DFT results

Task: estimate the DFT (PBEsol) result for Ni substituting for Sc at the Σ5 (310)[001] symmetric tilt grain boundary in L12 Al3Sc (one solute atom per 1.06 nm²) (remark: not checked against measurements; the solute relaxes over 1 Å off that site).
Answer: segregation energy at the most stable site, relative to a substitutional site in bulk Al$_{3}$Sc (negative = favorable segregation) -1.09 eV